Computed values

compound & space group & method & remark & magnetization M [μB/atom] \\
\hline
ScAlSiO5 & P-1 & r²SCAN & - & 0.0 \\
CdFe2S4 & P-3m1 & r²SCAN & - & 0.0 \\
Mo4Co3Si5 & Amm2 & r²SCAN & - & 0.0 \\
Cu3NiO6 & C2 & r2SCAN+U & - & 0.0 \\
MgSc2GaZrN5 & P3m1 & r²SCAN & - & 0.0 \\
PdGeAs2 & Pmc21 & r2SCAN+rVV10 & - & 0.0 \\
Ir3O5 & Pmn21 & r²SCAN & the magnetic order is undecided & 0.0 \\
W4MnSi2 & Cmmm & r²SCAN & - & 0.0 \\